Calculated properties

compound  symmetry  method  volume [Å³/atom]
RhAgS2  P63/mmc  r2SCAN+rVV10  19.1
CsNi27Ge9Te18  R3m  r2SCAN+rVV10  22.7
Cs2TeBrClF4  P-1  DFT-r2SCAN  28.6
dititanium carbide (Ti2C)  P-3m1  DFT-r2SCAN  13.3